r²SCAN run on ScPd2Ag (P4/mmm), neutral V_Ag center, silver chemical potential at its upper limit finished: formation enthalpy = 0.96 eV
r²SCAN run on theta-tantalum(III) nitride, neutral V_Ta center, tantalum chemical potential at its upper limit finished: formation enthalpy = 3.71 eV